HSE06 on r2SCAN+rVV10 geometries predicts that the SnS-type GeS monolayer (with +4% strain applied biaxially, polarization flipped uniformly at constant lattice parameters) (remark: not checked against measurements; not at this method's own saddle) has a ferroelectric switching barrier of 652.43 meV per 4-atom cell. HSE06 on r2SCAN+rVV10 geometries gives the SnS-type SnSe monolayer (with +4% strain applied biaxially, polarization flipped uniformly at constant lattice parameters) (remark: not checked against measurements; not at this method's own saddle) a ferroelectric switching barrier of 110.21 meV per 4-atom cell. r2SCAN+rVV10 gives the SnS-type GeSe monolayer (at -2% strain along the zigzag axis with the other axis held, uniform polarization reversal at fixed lattice) (remark: not checked against measurements; the gap closes away from the polar form, so it's sensitive to the k-mesh) a ferroelectric switching barrier of 408.26 meV per 4-atom cell.